HfSn2Se6 [P-31m], atomically thin sheet, number of layers: 1 | mTASK | ionisation energy: 6.50 eV
Al2O3 [P63/mmc], (10-10) face, d_slab = 7.8 Å | DFT (PBEsol) | ionisation energy: 6.30 eV
Cd2P3I [C2/c], bromine-on-iodine substitution, 1-in-6 replacement | PET-MAD-S 1.6+D3(BJ) (machine-learned potential) | substitution energy: -0.44 eV
Fr2SnI4 [I4/mmm], (100) face, d_slab = 9.2 Å | hybrid DFT (HSE06) | ionisation energy: 5.01 eV
Y4ZnSe3 [I4/mmm] | r2SCAN+D3(BJ) | D(E) averaged from about 0.4 eV below to about 0.4 eV above EF: 0.434 states/eV per atom
alpha-B [R-3m], S substituting for B (7-fold site), 1 in 48 | SCAN | calculated maximum gap around the Fermi energy: 1.231 eV | calculated gap between the highest occupied and lowest unoccupied levels: 0.000 eV; vs expt.: undoped B (phase not stated): band gap = 1.5 eV (0 K)
Rh6NiAl5 [Cmmm], (010) face, d_slab = 6.3 Å | hybrid DFT (HSE06) (remark: doubtful) | work function Φ: 4.64 eV
V3Mo5N8 [P-3m1], boron-on-nitrogen substitution (next to 3 Mo and 3 V), 1-in-16 replacement | DFT (r2SCAN) | D(E) averaged from about 0.4 eV below to about 0.4 eV above EF: 0.454 states/eV per atom
Cd4SnS5 [I4/mmm], neutral Cd vacancy (site 1 of 2), 50-atom cell, from the pure elements | DFT (PBEsol) | defect formation enthalpy ΔHf: 0.63 eV
La3GdCd12 [P-6m2] | hybrid DFT (HSE06) (remark: doubtful: it includes the strain energy of another functional's geometry) | mixing energy relative to GdCd3 and LaCd3 in the P63/mmc structure: 4.535 meV atom⁻¹
V3W6Cr2 [C2/m] | N12 | D(E) averaged from about 0.4 eV below to about 0.4 eV above EF: 0.594 states/eV per atom
Ta2WAu [Ama2] | DFT (r2SCAN) | D(E) averaged from about 0.4 eV below to about 0.4 eV above EF: 1.022 states/eV per atom | mixing energy relative to W3Au and Ta3Au in the Pm-3n structure: -7.061 meV atom⁻¹